Simulation summary

At the DFT-HSE06 level, N on O's site in amorphous In-Ga oxide (In:Ga = 3:1) (at an O site originally bonded to Ga at 1.91 Å, In at 2.20 Å, In at 2.21 Å, In at 2.33 Å) (remark: a learned potential made the glass; not checked against measurements, and a related check on crystals missed; the RPA puts such levels lower in energy; one site in one model) shows a transition level (-1/+1) below E_c of 0.63 eV.